Compound	Space group	Functional	Remark	Formation energy from the elements [eV per atom]
Sr2TiPbO6	R-3	DFT (PBEsol)	-	-2.5
Na4ZnBi2	R-3m	r2SCAN meta-GGA	-	-0.4
CdIn2Se4	P-42m	PET-OMat-S (machine-learned potential)	-	-0.6
Cu2HgSnS4	Ama2	SCAN+rVV10	doubtful: it includes the strain energy of another functional's geometry	-0.3
Y3NbO7	Pnma	DFT-LDA	doubtful: it includes the strain energy of another functional's geometry	-3.7
Cs3CuGe4	Pmmn	DFT (PBEsol)	-	-0.2
TiAu6Zn	P4/mmm	DFT-LDA	-	-0.1
Zr2RuPt3Si4	P-4m2	r2SCAN meta-GGA	-	-1.0
HfNb3Co8Cu4	Pm-3m	rMS-RPBEl	doubtful: it includes the strain energy of another functional's geometry	-0.1
InAl5PAs5	P3m1	r2SCAN meta-GGA	-	-0.6
TiMn2Te6	P-3m1	DFT-LDA	doubtful: it includes the strain energy of another functional's geometry	-0.3
V2TiReS8	Pmm2	r²SCAN+D3(BJ)	-	-1.1